Compound  Symmetry  Method  Mean atomic volume [Å3/atom]
CaBeB₂C  Pnma, No. 62  r2SCAN meta-GGA  10